Crystal, Space group, System, Method, Remark, Result
Mg2C, Fm-3m, +1.5% biaxial strain in the (001) plane, DFT (r2SCAN), -, lowest optical phonon at the zone centre (negative if imaginary) 361.4 cm⁻¹; mean electronic relative permittivity 7.990; long-wavelength refractive index (mean over directions) 2.827
Te2SeSO8, #8, -, DFT (PBEsol), -, lowest optical phonon at the zone centre (negative if imaginary) -60.93 cm⁻¹; mean electronic relative permittivity 4.757; long-wavelength refractive index (mean over directions) 2.181
Rb4SSe, #123, "+1% (001) biaxial strain, out-of-plane dimension fixed", WC, -, lowest optical phonon at the zone centre (negative if imaginary) 45.08 cm⁻¹
Hf2ZrS4Se2, #156, -, rVV10, -, lowest optical phonon at the zone centre (negative if imaginary) 19.33 cm⁻¹
MgCdZn3Te5, #44, -, DFT (r2SCAN), -, lowest optical phonon at the zone centre (negative if imaginary) 32.63 cm⁻¹; mean lattice thermal conductivity at 300 K 6.146 W/(m K); mean lattice thermal conductivity at 300 K with a single isotope of each element 6.326 W/(m K)
TaNb2SiC4, #156, at 4.5 GPa, DFT (r2SCAN), -, lowest optical phonon at the zone centre (negative if imaginary) 77.93 cm⁻¹
Pb2SSe, #12, -2% equibiaxial strain in (001), PET-OMAD-S (machine-learned potential), -, lowest optical phonon at the zone centre (negative if imaginary) 41.33 cm⁻¹
WPt3, #194, -, PET-OMat-S (machine-learned potential), -, lowest optical phonon at the zone centre (negative if imaginary) 46.23 cm⁻¹
InHfF5, Imm2, -, SevenNet-0 (machine-learned potential), doubtful, lowest optical phonon at the zone centre (negative if imaginary) -27.04 cm⁻¹
V5Ni, #65, at 4.5 GPa, DFT (r2SCAN), -, lowest optical phonon at the zone centre (negative if imaginary) 147.3 cm⁻¹
InGaAl2Sb4, #111, -, DFT (PBEsol), -, lowest optical phonon at the zone centre (negative if imaginary) 41.50 cm⁻¹
ZrPd2Cu, #139, -, DFT (PBEsol), -, lowest optical phonon at the zone centre (negative if imaginary) 140.5 cm⁻¹; resistivity from phonons at 300 K (in the basal plane) 10.08 μΩ cm; resistivity from phonons at 300 K (along c) 10.42 μΩ cm; electron-phonon coupling constant λ 0.172; electrons' mean free path at 300 K 14.23 nm
HfGeSe4, I41/a, "+2.4% uniaxial strain along [100], other dimensions held", SevenNet-0 (machine-learned potential), -, lowest optical phonon at the zone centre (negative if imaginary) 56.37 cm⁻¹
Ag2HgSnSTe3, #8, -, PET-OMat-S (machine-learned potential), -, lowest optical phonon at the zone centre (negative if imaginary) 21.04 cm⁻¹
Ca2TaNO3, #63, in the unit cell of Sr2TaNO3, DFT (PBEsol), -, lowest optical phonon at the zone centre (negative if imaginary) -164.8 cm⁻¹
PSeCl, #11, -, DFT (LDA), -, lowest optical phonon at the zone centre (negative if imaginary) 83.82 cm⁻¹
MgCd4Hg3Se8, P3m1, -, DFT (r2SCAN), -, lowest optical phonon at the zone centre (negative if imaginary) 14.23 cm⁻¹; mean lattice thermal conductivity at 300 K 1.255 W/(m K); lattice thermal conductivity across the c axis at 300 K 1.462 W/(m K); lattice thermal conductivity along the c axis at 300 K 0.842 W/(m K); mean lattice thermal conductivity at 300 K with a single isotope of each element 1.268 W/(m K)
Sr2CaInN, #123, -, MACE-MPA-0 (machine-learned potential), -, lowest optical phonon at the zone centre (negative if imaginary) 55.53 cm⁻¹
CsRbLi2I4, #44, -1% equibiaxial strain in (100), DFT (r2SCAN), -, lowest optical phonon at the zone centre (negative if imaginary) 11.75 cm⁻¹; mean electronic relative permittivity 2.941; long-wavelength refractive index (mean over directions) 1.715
Ti2AgAl3, #65, -, DFT (r2SCAN), -, lowest optical phonon at the zone centre (negative if imaginary) 116.4 cm⁻¹
AgFe2IO6, #146, -, DFT (r2SCAN), -, lowest optical phonon at the zone centre (negative if imaginary) 84.46 cm⁻¹
Ge2C3, #12, -, DFT (PBEsol), -, lowest optical phonon at the zone centre (negative if imaginary) 33.47 cm⁻¹
ScZrRuPt, #216, +2% equibiaxial strain in (001), SOGGA, -, lowest optical phonon at the zone centre (negative if imaginary) 114.9 cm⁻¹
Sc4Se3STe2, C2, -, PET-MAD-S 1.6 (machine-learned potential), -, lowest optical phonon at the zone centre (negative if imaginary) 25.69 cm⁻¹
Hf2VRu, #123, -, SevenNet-l3i5 (machine-learned potential), not the ground state, lowest optical phonon at the zone centre (negative if imaginary) 91.01 cm⁻¹
CuScS2, #122, applied [001]–[110] shear of +2.25%, DFT (PBEsol), -, lowest optical phonon at the zone centre (negative if imaginary) 57.21 cm⁻¹; mean electronic relative permittivity 8.689; long-wavelength refractive index (mean over directions) 2.948
AgCu2I4, #111, -2.4% equibiaxial strain in (001), PET-MAD-S 1.6 (machine-learned potential), -, lowest optical phonon at the zone centre (negative if imaginary) 41.64 cm⁻¹
PbGe8Si3, #156, -, DFT (PBEsol), -, lowest optical phonon at the zone centre (negative if imaginary) 29.00 cm⁻¹
4H-SnS2, -, applied [0001]–[1-100] shear of +5.4%, HSE06+D3, doubtful: the result may have an error that comes from the set-up or the analysis, lowest optical phonon at the zone centre (negative if imaginary) 11.19 cm⁻¹
A15 V3Ir, #223, applied [001]–[110] shear of +0.75%, PET-OMat-S (machine-learned potential), -, lowest optical phonon at the zone centre (negative if imaginary) 130.9 cm⁻¹
CdHgSe2, #123, -, DFT (r2SCAN), -, lowest optical phonon at the zone centre (negative if imaginary) 40.84 cm⁻¹
Ta2P3, #187, -, vdW-DF, -, lowest optical phonon at the zone centre (negative if imaginary) 99.42 cm⁻¹